First-principles data

Crystal & Space group & Case & Theory & γ$_{surf}$ [J/m2] \\
\hline
La$_{3}$AsO$_{3}$(100) surface & C2/m, monoclinic & top layer O, then La & DFT (r2SCAN) & 0.64 \\